At the MACE-MPA-0 (machine-learned potential) level, trigonal lanthanum bismuth scandium oxide (LaBiSc2O6) (P-3m1) shows a bulk modulus of 132 GPa.